Computed values

* beta-gallia, substitutional Pd on the Ga site (PdGa), charge 0, spin 1/2, on the Ga site with 6 O at a mean 2.00 Å, about C1 symmetry, nucleus: O with 3 Ga at 1.85 to 2.02 Å and 1 Pd at 2.23 Å, 2.23 Å from the atom with the most spin: HSE oxygen-17 hyperfine interaction tensor eigenvalue closest to zero -53.4 MHz, ¹⁷O principal hyperfine coupling constant (middle by magnitude) -53.5 MHz, ¹⁷O A-tensor eigenvalue of largest magnitude -114 MHz, core spin-polarisation contribution to A_iso(¹⁷O) 16.3 MHz
* monoclinic zirconium oxide (space group P21/c), substitutional Rh on the Zr site (RhZr), charge +2, spin 3/2, about C1 symmetry, nucleus: O with 3 Zr at 2.06 to 2.14 Å, 5.25 Å from the atom with the most spin: HSE (remark: a lower, rearranged state exists) oxygen-17 hyperfine interaction tensor eigenvalue closest to zero 0.40 MHz, ¹⁷O principal hyperfine coupling constant (middle by magnitude) 0.73 MHz, ¹⁷O A-tensor eigenvalue of largest magnitude -9.17 MHz, core spin-polarisation contribution to A_iso(¹⁷O) 2.79 MHz
* zircon-type ZrSiO4, La–H defect pair (La_{Zr}–H_{i}), charge -1, spin 1/2, about C1 symmetry, nucleus: O with 1 H at 0.99 Å, 1 Si at 1.68 Å, 1 Zr at 2.36 Å and 1 La at 2.57 Å, 2.36 Å from the atom with the most spin: HSE (remark: this charge is never the stable one) oxygen-17 hyperfine interaction tensor eigenvalue closest to zero 4.39 MHz, ¹⁷O principal hyperfine coupling constant (middle by magnitude) 6.42 MHz, ¹⁷O A-tensor eigenvalue of largest magnitude 6.70 MHz, core spin-polarisation contribution to A_iso(¹⁷O) -0.19 MHz
* polar orthorhombic hafnium dioxide (space group Pca21), Si–Ti defect pair (SiHf–TiHf), charge -3, spin 3/2, about C1 symmetry, nucleus: O with 1 Si at 1.67 Å, 1 Hf at 2.11 Å and 1 Ti at 2.20 Å, 2.2 Å from the atom with the most spin: HSE (remark: a state with opposed spins is lower; the ground state is unsure; the electron may be partly the host's own) oxygen-17 hyperfine interaction tensor eigenvalue closest to zero -10.4 MHz, ¹⁷O principal hyperfine coupling constant (middle by magnitude) -10.6 MHz, ¹⁷O A-tensor eigenvalue of largest magnitude -19.4 MHz, core spin-polarisation contribution to A_iso(¹⁷O) 2.33 MHz
* hafnium zirconate (HfZrO4) (space group Pc), substitutional Ta on the Hf site (TaHf), polar orthorhombic phase, Hf and Zr in alternate (001) planes, charge -1, spin 1, about C1 symmetry, nucleus: O with 1 Hf at 2.09 Å, 1 Zr at 2.10 Å and 1 Ta at 2.11 Å, 2.11 Å from the atom with the most spin: HSE oxygen-17 hyperfine interaction tensor eigenvalue closest to zero 2.29 MHz, ¹⁷O principal hyperfine coupling constant (middle by magnitude) 3.66 MHz, ¹⁷O A-tensor eigenvalue of largest magnitude 6.13 MHz, core spin-polarisation contribution to A_iso(¹⁷O) 0.08 MHz
* α-quartz SiO2 (space group P3221), Mg on Si's site next to interstitial K, charge 0, spin 1/2, about C1 symmetry, nucleus: O with 1 Si at 1.63 Å and 1 Mg at 1.88 Å, with the most spin: HSE (remark: HSE06, which gave the structure, may spread the hole too far) oxygen-17 hyperfine interaction tensor eigenvalue closest to zero 43.8 MHz, ¹⁷O principal hyperfine coupling constant (middle by magnitude) 45.0 MHz, ¹⁷O A-tensor eigenvalue of largest magnitude -238 MHz, core spin-polarisation contribution to A_iso(¹⁷O) 78.9 MHz
* sinoite (disilicon dinitride oxide), substitutional Bi on the Si site (BiSi), charge 0, spin 1/2, about C1 symmetry, nucleus: O with 1 Si at 1.63 Å and 1 Bi at 2.10 Å, with the most spin: HSE oxygen-17 hyperfine interaction tensor eigenvalue closest to zero -35.2 MHz, ¹⁷O principal hyperfine coupling constant (middle by magnitude) -35.7 MHz, ¹⁷O A-tensor eigenvalue of largest magnitude -193 MHz, core spin-polarisation contribution to A_iso(¹⁷O) 44.4 MHz
* tetragonal SrTiO3 (space group I4/mcm), Re on Ti's site, charge +2, spin 1/2, about C1 symmetry, nucleus: O with 1 Re at 1.84 Å, 1 Ti at 2.18 Å and 2 Sr at 2.75 Å, 1.84 Å from the atom with the most spin: HSE (remark: some of the distortion may be the host's own) oxygen-17 hyperfine interaction tensor eigenvalue closest to zero -1.64 MHz, ¹⁷O principal hyperfine coupling constant (middle by magnitude) 3.99 MHz, ¹⁷O A-tensor eigenvalue of largest magnitude 4.07 MHz, core spin-polarisation contribution to A_iso(¹⁷O) -3.41 MHz
* MgO (space group Fm-3m), Li on Mg's site next to a vacancy of O, charge 0, spin 1/2, about C4v symmetry, nucleus: O with 6 Mg at 2.09 to 2.13 Å, 3.67 Å from the atom with the most spin, mean of 4 alike: HSE oxygen-17 hyperfine interaction tensor eigenvalue closest to zero -12.5 MHz, ¹⁷O principal hyperfine coupling constant (middle by magnitude) -12.5 MHz, ¹⁷O A-tensor eigenvalue of largest magnitude -21.0 MHz, core spin-polarisation contribution to A_iso(¹⁷O) 1.98 MHz
* alpha-aluminium oxide (space group R-3c), C–Y defect pair (CO–YAl), charge +1, spin 1/2, about C1 symmetry, nucleus: O with 3 Al at 1.83 to 2.12 Å and 1 Y at 2.22 Å, 2.57 Å from the atom with the most spin: HSE (remark: a lower, rearranged state exists) oxygen-17 hyperfine interaction tensor eigenvalue closest to zero -8.89 MHz, ¹⁷O principal hyperfine coupling constant (middle by magnitude) -9.03 MHz, ¹⁷O A-tensor eigenvalue of largest magnitude -30.3 MHz, core spin-polarisation contribution to A_iso(¹⁷O) 5.33 MHz
* wurtzite zinc monoxide, substitutional Bi on the Zn site (BiZn), charge +2, spin 1/2, about C3v symmetry, nucleus: O with 3 Zn at 2.05 to 2.08 Å and 1 Bi at 2.10 Å, with the most spin, mean of 3 alike: HSE oxygen-17 hyperfine interaction tensor eigenvalue closest to zero -29.6 MHz, ¹⁷O principal hyperfine coupling constant (middle by magnitude) -30.0 MHz, ¹⁷O A-tensor eigenvalue of largest magnitude -132 MHz, core spin-polarisation contribution to A_iso(¹⁷O) 28.4 MHz
* tetragonal germanium oxide, Si–vacancy defect pair (SiGe–VGe), charge -3, spin 1/2, about C1 symmetry, nucleus: O with 1 Si at 1.80 Å and 2 Ge at 1.90 to 1.96 Å, 2.32 Å from the atom with the most spin: HSE oxygen-17 hyperfine interaction tensor eigenvalue closest to zero -7.81 MHz, ¹⁷O principal hyperfine coupling constant (middle by magnitude) -8.39 MHz, ¹⁷O A-tensor eigenvalue of largest magnitude -70.7 MHz, core spin-polarisation contribution to A_iso(¹⁷O) 17.3 MHz